compound	symmetry	system	theory	remark	E_vac − E_VBM [eV]
Hf₃S₂SeTe₃	-	atomically thin sheet	HSE06	doubtful	5.13
NaGeP	P6₃mc, no. 186	(112̄0) face, 5.4 Å thick film	LDA	-	3.99
AcFBrI	-	Cl substituting for F in a sheet, 1 in 9	SOGGA	-	6.76
Ge₃Si₂	I4₁/amd, no. 141	(001) face, H-terminated 13.9 Å slab	HSE06	-	4.98
GaInP₂	P3m1, no. 156	(112̄0) face, 8.0 Å thick film	r2SCAN	-	5.65
Tl₂YNaCl₆	R3̄, no. 148	(112̄0) face, 7.5 Å thick film	PBEsol	-	6.57
YInO3	Pnma	(100) surface, 8.7 Å film	HSE06	-	6.70
Ca2MnBr6	-	Se substituting for Br (next to 2 Ca and 1 Mn) in a sheet, 1 in 18	PBEsol	doubtful	6.18